| crystal | symmetry | system | functional | remark | result | experiment |
|---|---|---|---|---|---|---|
| trigonal Li₃Cl₂Br | No. 156 | Te-for-Br substitution (site 2 of 2), 1 out of 8 | DFT-PBE | - | lattice parameter a 4.012 Å; lattice constant c 19.65 Å; average distance from the dopant site to its 4 nearest neighbors 2.741 Å; ΔV_atom/V_atom 1.058 % | - |
| Ca2PI | R-3m | (11-20) surface, 8.6 Å film | DFT-r2SCAN | - | surface formation energy 0.77 J/m² | - |
| monoclinic SiP | No. 12 | isolated sheet, 2 layers thick | DFT (LDA) | - | conduction band minimum below the vacuum level 4.29 eV | - |
| orthorhombic HfTiCSi(010) slab | No. 26 | 4.8 Å thick film | DFT (LDA) | - | electron work function 4.41 eV | - |
| monoclinic TiPdSi₂ | No. 11 | - | BLYP | doubtful: it includes the strain energy of another functional's geometry | enthalpy of formation -0.25 eV/atom | - |
| trigonal InGaSSe | No. 156 | isolated sheet, 2 layers thick | HSE06@PBE | doubtful | valence band maximum below the vacuum level 5.95 eV | - |
| Pb₂Sn₂S₃O | - | isolated sheet | DFT-PBE | - | conduction band minimum below the vacuum level 2.55 eV | - |
| Al4PSb3 | Amm2 | - | DFT-PBEsol | doubtful | cell volume per atom 26.9 Å³ per atom | - |
| WMoAl10 | P312 | Fe substituting for Al (site 5 of 5), 1 in 40 | DFT-r2SCAN | doubtful: it includes the strain energy of another functional's geometry | energy of substitution 0.72 eV | - |
| MgO | F-43m | (110) surface, 9.8 Å film | r²SCAN+D4 | - | valence band maximum below the vacuum level 5.80 eV | MgO (Fm-3m): ionisation energy 6.7 eV (MIES) |
| rhombohedral Al₈C₃N₄ | No. 166 | - | DFT-PBEsol | - | lattice parameter a 3.216 Å; lattice constant c 55.46 Å | a = 3.211, c = 55.08 Å (X-ray diffraction) |
| monoclinic TiMo₆(100) slab | No. 12 | 8.9 Å thick film | DFT (LDA) | - | density of states within about 0.2 eV of the Fermi energy 0.729 states/eV per atom | - |
| PtPb | P63/mmc | (11-20) surface, 6.5 Å film | DFT-PBEsol | - | density of states within about 0.4 eV of the Fermi energy 0.518 states/eV per atom | - |
| rhombohedral WSTe | No. 160 | isolated sheet, 2 layers thick | HSE06@PBE | - | calculated bandgap 0.57 eV | - |
| B1 CdS(001) slab | - | 16.2 Å thick film | DFT-PBEsol | - | conduction band minimum below the vacuum level 5.02 eV | CdS (P63mc): electron affinity 4.5 eV (approximate value) |
| GaBNP | P-6m2 | C substituting for N, 1 in 9 | PBE+D3(BJ) | - | lattice parameter a 3.210 Å; lattice constant c 6.689 Å; average distance from the dopant site to its 3 nearest neighbors 1.902 Å; ΔV_atom/V_atom 0.139 % | - |